Calculated properties

crystal & space group & system & functional & remark & result \\
\hline
GaN & - & Cd-Zn pair (Cd$_{\mathrm{Ga}}$–Zn$_{\mathrm{Ga}}$), charge -1, spin 1/2, about C1 symmetry, nucleus: Ga with 4 N at 1.91 to 1.95 Å, 1.91 Å from the atom with the most spin & HSE06 & the isotropic part lacks core polarization & ⁶⁹Ga isotropic hyperfine coupling -87.8 MHz; b(⁶⁹Ga) (axial hf term, A∥ = a + 2b) -1.41 MHz \\
aqueous [PtI(H2O)3]⁺ & - & square planar, singlet & B3LYP-D4/C-PCM with 12 explicit outer waters & - & mean Pt–I bond distance 2.622 Å; average platinum–water bond length 2.071 Å; hydrogen-bond number N$_{HB}$ (donor: solute, acceptor: outer waters) 6; total number of HBs accepted from the outer solvating waters 3 \\
Si0.5Ge0.5(100)-(2×1), with one H on each dimer atom & - & band of the N-C stretch of CH2 bonded to C and N (mixed with the N-C stretch of CH3 bonded to N; the higher in wavenumber of 2 such; 3 modes per cell) at the reacting site after the step Si-H* + Hf(NEtMe)4 → Si-Hf(NEtMe)3* + HNEtMe, 1.2 nm² cell & rev-vdW-DF2 & not checked against measurements; one random arrangement of the alloy; the product may have lower forms & I$_{IR}$ per cell (E ⊥ surface) 18 km/mol \\
interstitial hydrogen near the interfaces of a Hf$_{0.5}$Zr$_{0.5}$O$_{2}$/SiO$_{2}$ bilayer dielectric on Si(001) & - & 2.3 Å into the amorphous Hf0.5Zr0.5O2 from interface 2, the first interface of SiO2 with Hf0.5Zr0.5O2, bonded to 1 O at charge +1, bonded to 2 Hf at charge -1, Fermi level at the VBM of Si, against H2 molecules & HSE06 & one site in one model; includes a wider rearrangement of the stack; not converged with the cell's size; not checked against measurements & E$_{f}$ (q = +1) -1.15 eV \\
wurtzite AlN & P63mc & Li on Al's site, charge 0, spin 1, about Cs symmetry, nucleus: Li with 4 N at 1.90 to 2.29 Å, part of the defect, 2.2 Å from the atom with the most spin & HSE06 & - & net p-electron spin within the atom's projector augmented-wave sphere 0.007 electrons \\
MoOF$_{4}$* → MoF$_{4}$* + O* on Mo(110) precovered with 10.7 NH/nm² & - & supercell area of 1.12 nm² & harmonic transition-state theory on r²SCAN+rVV10//rev-vdW-DF2 & the same calculation in rev-vdW-DF2 missed its lab check on clean surfaces' barriers; the barrier may be too high, as the path starts above the reactants' lowest state; the layer rearranges into a higher form than its reference, and a lower one may exist; no saddle, and the path may rise further; may be too fast, as any rise to the separated fragments isn't counted & log10 of the rate constant of the forward reaction in s⁻¹ at 200 °C 3.3; log10 of the rate constant of the forward reaction in s⁻¹ at 300 °C 4.9; log10 of the rate constant of the forward reaction in s⁻¹ at 400 °C 6.1; common logarithm of the reaction probability per surface collision from the gas phase at 300 °C, layer blocking not included 0.0 \\
thermal ALD of Ru on Ru(10-15) from Ru(Me-amd)2(CO)2, then H2 & - & doses: 10 Pa for 2 s then 100 Pa for 10 s, with 5 s purges, Me-amd: N,N'-dimethylacetamidinate & a mean-field microkinetic model on r²SCAN+rVV10//rev-vdW-DF2 (worse than guessing on published processes) & this model missed its lab check; every site acts as a step edge in the model; the precursor already loosens a ligand as it lands; the model has no sink for the precursor's carbon, so any that stays limits growth; self-limited growth, with solid C favoured & net Ru deposition per ALD cycle at 200 °C 1.6 atoms/nm²; net Ru deposition per ALD cycle at 300 °C 3.0 atoms/nm²; net Ru deposition per ALD cycle at 400 °C 1.7 atoms/nm² \\
the reaction SiH2Cl2* → SiHCl2* + H* on Si-terminated TaSi2(10-12) precovered with 11.8 Si per nm² & - & 1.53 nm² cell & rev-vdW-DF2 & not checked against measurements & reaction energy with each species adsorbed separately -1.05 eV \\